Simulation summary

compound & space group & case & measured & functional & result \\
\hline
Ti₂VCoZnSi & P4/nmm, #129 & - & - & r²SCAN & D_calc 5.93 g/cc; energy above the convex hull of competing phases 194 meV per atom; energy of cohesion 4.49 eV per atom; density of states at the Fermi level 0.66 per eV per atom \\
layered hexagonal AlN & P63/mmc & - & AlN (phase not stated): density 3.26 g/cm³ (298 K, hexagonal); AlN (wurtzite, P63mc): cohesive energy 5.83 eV per atom & r²SCAN & D_calc 3.50 g/cc; energy above the convex hull of competing phases 113 meV per atom; energy of cohesion 5.71 eV per atom \\
Hf₂WO₇ & P1̄, #2 & - & - & r²SCAN & D_calc 8.79 g/cc; energy above the convex hull of competing phases 39 meV per atom; energy of cohesion 7.23 eV per atom \\
SnNbSe₄ & P1̄, #2 & - & - & r²SCAN+rVV10 & D_calc 5.84 g/cc; energy above the convex hull of competing phases 78 meV per atom; energy of cohesion 4.16 eV per atom; density of states at the Fermi level 0.21 per eV per atom \\
BiMoO₄ & C2/c, #15 & treated as non-magnetic & - & r²SCAN+rVV10 & D_calc 7.90 g/cc; energy of cohesion 5.11 eV per atom; density of states at the Fermi level 0.58 per eV per atom \\
Ga₂Sn₂O₅ & P2₁, #4 & - & - & r²SCAN+rVV10 & D_calc 6.06 g/cc; energy above the convex hull of competing phases 38 meV per atom; energy of cohesion 4.83 eV per atom \\
YRhTiO5 & P4/nmm & - & - & r²SCAN & D_calc 5.44 g/cc; energy above the convex hull of competing phases 308 meV per atom; energy of cohesion 6.04 eV per atom; density of states at the Fermi level 0.26 per eV per atom \\
Ca₂MgO₃ & Immm, #71 & - & - & r²SCAN & D_calc 3.26 g/cc; energy above the convex hull of competing phases 268 meV per atom; energy of cohesion 5.27 eV per atom \\